{"formula": "Q³ α-cristobalite SiO₂(101) surface (4.9 SiOH nm⁻²)", "case": "band of the torsion of CH3 bonded to N (mixed with the skeletal bend at N bonded to two C and Si; one mode per cell) at the reacting site after the step Hf-O-H* + SiH(NMe2)3 → Hf-O-SiH(NMe2)2* + HNMe2 (earlier: HfCl4 binds at O-H and loses Cl as HCl, then H2O replaces the grafted group's Cl with OH, releasing HCl (three times)), 1.6 nm² surface cell", "xc": "r2SCAN+rVV10", "remark": "such values missed their lab check in r2SCAN+rVV10; the product may have lower forms", "harm. freq. [1/cm]": 307, "harmonic frequency with H replaced by D [1/cm]": 262}